Mg2CrWO6 in R3 was studied in DFT (PBE), where its formation energy per atom equals -2.24 eV atom⁻¹.